DFT results

- orthorhombic BaLu2O4 (No. 62), neutral oxygen vacancy (V_O), Wyckoff 4c, x = 0.29, y = 0.25, z = 0.85, oxygen-rich: DFT-r2SCAN unrelaxed formation energy 7.09 eV, change of net moment 0.0 μB